DFT results

V3S4 (space group P63/m), neutral S vacancy (6-fold site), 28-atom cell, S-rich
functional: r²SCAN
formation energy: 2.8 eV

Mo$_{3}$Ta (space group No. 166), neutral Ta-on-Mo antisite defect ($\mathrm{Ta_{Mo}}$), 32-atom cell, Ta-rich
functional: r²SCAN
remark: doubtful: it includes the strain energy of another functional's geometry
formation energy: -0.2 eV

Ge$_{2}$HfO$_{8}$Zr (space group No. 82), neutral Ge-site vacancy ($\mathrm{V_{Ge}}$) (site 1 of 2), 24-atom cell, from the pure elements
functional: MACE-MPA-0 (machine-learned potential)
formation energy: 10.3 eV

InN$_{4}$ScY$_{2}$ (space group No. 139), neutral Y interstitial ($\mathrm{Y_{i}}$), 32-atom cell, from the pure elements
functional: BLYP
remark: doubtful: it includes the strain energy of another functional's geometry
formation energy: 8.0 eV

Sc4AlN5 (space group R-3m), neutral Sc vacancy (site 2 of 2), 40-atom cell, from the pure elements
functional: PET-OMat-S (machine-learned potential)
formation energy: 9.3 eV

Cd$_{2}$IP (space group No. 156), neutral Cd-site vacancy ($\mathrm{V_{Cd}}$) (4-fold site), 36-atom cell, from the pure elements
functional: GGA-PBEsol
formation energy: 0.9 eV

Al$_{2}$BiSb (space group No. 115), neutral Al-site vacancy ($\mathrm{V_{Al}}$), 32-atom cell, from the pure elements
functional: PET-MAD-S 1.6 (machine-learned potential)
formation energy: 2.2 eV

Fe$_{3}$P (space group No. 82), neutral Fe-on-P antisite defect ($\mathrm{Fe_{P}}$), 32-atom cell, Fe-rich
functional: PET-OMat-S (machine-learned potential)
formation energy: 1.4 eV